Computed values

r2SCAN+U predicts that the (0001) facet of NiMnF6 [R-3] has a surface formation energy of 0.6 J/m^2.
PBEsol gives the (114) facet of ZnZr2WO8 [I-42m] a surface formation energy of 0.8 J/m^2.
r2SCAN predicts that the (010) facet of Tl2Ag2HgZn3As4Se12 [P1] (remark: may be polar) has a surface formation energy of 0.4 J/m^2.
r2SCAN predicts that the (112) surface of Fe8Co3Cu [P4/mmm] has a surface formation energy of 2.6 J/m^2.
r2SCAN predicts that the (001) facet of CuSbTe2 [Pnma] has a surface formation energy of 0.1 J/m^2.
r2SCAN gives the (21-34) facet of Y6TaO12 [R-3] a surface formation energy of 1.1 J/m^2.
r2SCAN predicts that the (100) facet of NaAu3Hf2O6 [C2/m] has a surface formation energy of 0.8 J/m^2.
r2SCAN+rVV10 predicts that the (001) facet of biphenyl (C12H10) has a surface formation energy of 0.1 J/m^2.